Calculated properties

compound, symmetry, method, min. optical phonon freq. at Γ (imag. as negative) [1/cm]
GaInSb2, P3m1, r2SCAN, 34.70